SOGGA11 run on CoNi5PdSb (I212121) (remark: doubtful: it includes the strain energy of another functional's geometry) finished: enthalpy of mixing ΔH_mix from the P4/mmm end members CoNi6Sb and CoPd6Sb = -3.913 meV/atom
PET-OMat-S (machine-learned potential) run on CoNi2Pd4Sb (P4/mmm) finished: enthalpy of mixing ΔH_mix from the P4/mmm end members CoNi6Sb and CoPd6Sb = 19.27 meV/atom